DFT results

compound	space group	theory	result
triclinic C$_{14}$H$_{14}$Cl$_{2}$CuN$_{2}$	P$\bar{1}$, No. 2	r²SCAN+rVV10 shifted to the HSE06 gap	principal index of refraction at λ = 589 nm with vibration direction 8° from c 1.63; principal refractive index at 589 nm (5° from a) 1.99; n(589 nm, E nearly ⊥ ac) 2.36
orthorhombic Li$_{2}$CdSiO$_{4}$	Pmn2$_{1}$, No. 31	r²SCAN shifted to the HSE06 gap	n (E ∥ a, λ = 589 nm) 1.74; refractive index along the b axis at 589 nm 1.71; index of refraction for c-polarized light (589 nm) 1.74
monoclinic SrGa$_{2}$Br$_{8}$	C2/m, No. 12	r²SCAN+rVV10 shifted to the HSE06 gap	refractive index along the b axis at 589 nm 1.83; principal index of refraction at λ = 589 nm with vibration direction 33° from c 1.85; principal refractive index at 589 nm (19° from a) 1.89
Mg6MnVO8	P4/mmm	r²SCAN+U shifted to the HSE06 gap	ordinary refractive index at 589 nm 1.88; index of refraction for c-polarized light (589 nm) 1.82
AgBiMo4O14	I4	r²SCAN shifted to the HSE06 gap	ordinary refractive index at 589 nm 2.09; index of refraction for c-polarized light (589 nm) 2.12
orthorhombic FeIn$_{2}$SbO$_{7}$	Imma, No. 74	r²SCAN+U shifted to the HSE06 gap	n (E ∥ a, λ = 589 nm) 2.20; refractive index along the b axis at 589 nm 2.18; index of refraction for c-polarized light (589 nm) 2.18
hexagonal Ga$_{5}$O$_{7}$(OH)	P6$_{3}$mc, No. 186	r²SCAN shifted to the HSE06 gap	ordinary refractive index at 589 nm 1.90; index of refraction for c-polarized light (589 nm) 1.87
RbLaPo2	R-3m	r²SCAN+rVV10 shifted to the HSE06 gap	ordinary refractive index at 589 nm 3.05; index of refraction for c-polarized light (589 nm) 2.71